According to DFT (r2SCAN), the (102) surface of FeB-type YCu [Pnma] has a surface energy of 1.20 J/m2.

At the DFT (r2SCAN) level, rhenium monosilicide (111) [P4/nmm, No. 129] shows a work function of 4.94 eV.

According to r2SCAN+rVV10, the (001) surface of Na3GdBr6 [P21/c] has an ionization energy of 7.01 eV.

According to DFT (r2SCAN), the (10-10) surface of La3AgSnSe7 [P63] has an adsorption energy of whole H2 in r2SCAN of -0.15 eV.